Calculated properties

We ran HSE06 on Mg on Si's site next to vanadium (V, which isn't a vacancy) on Si's site in 4H-SiC in P63mc (4H polytype, charge -2, spin 1/2, on the quasi-cubic site of Si and the quasi-cubic site of Si, about C1 symmetry, nucleus: V with 4 C at 1.85 to 2.01 Å, part of the defect and with the most spin) (remark: transition-metal guests' couplings missed their lab check; the orbital term is left out, and may be large) and found that its isotropic hyperfine constant a_iso of vanadium-51 is -70.3 MHz and its ⁵¹V anisotropic hyperfine coupling constant b (A_∥ = A_iso + 2b) is -92.0 MHz.